First-principles data

* gas-phase dissociative electron attachment e⁻ + SiMe2(SMe) → SiMe(SMe)⁻ + CH3: B2GP-PLYP-D3(BJ)//ωB97X-D3(BJ) (remark: not checked against measurements) Eth (thermochemical, 0 K) 1.70 eV
* the gas-phase dissociative electron attachment e⁻ + NiBr(NH2) → Ni(NH2)⁻ + Br: r²SCAN-D4//ωB97X-D3(BJ) (remark: not checked against measurements; a ground state's spin is unsure) Eth (thermochemical, 0 K) 3.06 eV
* gas-phase dissociative ionization e⁻ + MeNO2 → NO2⁺ + CH3 + 2 e⁻, parent molecule: nitromethane: PBE0-D3(BJ)//ωB97X-D3(BJ) Eth (thermochemical, 0 K) 12.15 eV
* the gas-phase ion-pair formation e⁻ + Ru(O)H2 → Ru(O)H⁺ + H⁻ + e⁻: r²SCAN-D4//ωB97X-D3(BJ) (remark: not checked against measurements; a ground state's spin is unsure) Eth (thermochemical, 0 K) 11.38 eV
* the gas-phase dissociative ionization e⁻ + AlBr3(C2H4) → AlBr2(C2H4) + Br⁺ + 2 e⁻: B2GP-PLYP-D3(BJ)//ωB97X-D3(BJ) (remark: not checked against measurements) Eth (thermochemical, 0 K) 15.36 eV
* gas-phase dipolar dissociation e⁻ + Ru(C2H4)(CO)3 → Ru(CO)3⁻ + C2H4⁺ + e⁻: ωB97M-V//ωB97X-D3(BJ) (remark: not checked against measurements) Eth (thermochemical, 0 K) 10.09 eV
* gas-phase dissociative electron attachment e⁻ + BH3(PMe3) → BH2(PMe3) + H⁻: B2GP-PLYP-D3(BJ)//ωB97X-D3(BJ) (remark: not checked against measurements) Eth (thermochemical, 0 K) 3.36 eV
* the gas-phase dissociative ionization e⁻ + Ni(dmamp) → Ni⁺ + dmamp + 2 e⁻, dmamp: 1-dimethylamino-2-methyl-2-propoxo: ωB97M-V//ωB97X-D3(BJ) (remark: not checked against measurements; the double hybrid and the other functionals disagree) Eth (thermochemical, 0 K) 11.25 eV
* dissociative ionization of gaseous IrF2Cl2 into IrF2Cl + Cl⁺ + 2 e⁻ by electron impact: PBE0-D3(BJ)//ωB97X-D3(BJ) (remark: not checked against measurements) Eth (thermochemical, 0 K) 15.64 eV
* dissociative ionization of gaseous AsOI2 into AsI2 + O⁺ + 2 e⁻ by electron impact: B2GP-PLYP-D3(BJ)//ωB97X-D3(BJ) (remark: not checked against measurements) Eth (thermochemical, 0 K) 17.00 eV
* H-loss channel forming BHF⁻ in DEA to gaseous BH2F: ωB97M-V//ωB97X-D3(BJ) (remark: not checked against measurements) Eth (thermochemical, 0 K) 4.10 eV
* formation of the YClI⁺/Cl⁻ ion pair in electron collisions with free YCl2I molecules: r²SCAN-D4//ωB97X-D3(BJ) (remark: not checked against measurements) Eth (thermochemical, 0 K) 8.23 eV
* the gas-phase dissociative electron attachment e⁻ + GaHMe → GaMe + H⁻: PBE0-D3(BJ)//ωB97X-D3(BJ) (remark: not checked against measurements) Eth (thermochemical, 0 K) 1.02 eV
* gas-phase dissociative electron attachment e⁻ + InMe2(NiPr2) → InMe2 + NiPr2⁻: r²SCAN-D4//ωB97X-D3(BJ) (remark: not checked against measurements) Eth (thermochemical, 0 K) 1.72 eV
* gas-phase dissociative electron attachment e⁻ + AsEt → As + C2H5⁻: r²SCAN-D4//ωB97X-D3(BJ) (remark: not checked against measurements) Eth (thermochemical, 0 K) 2.61 eV
* gas-phase dissociative electron attachment e⁻ + SiCl3(Me-amd) → SiCl3⁻ + Me-amd, Me-amd: N,N'-dimethylacetamidinato: B2GP-PLYP-D3(BJ)//ωB97X-D3(BJ) (remark: not checked against measurements) Eth (thermochemical, 0 K) 1.60 eV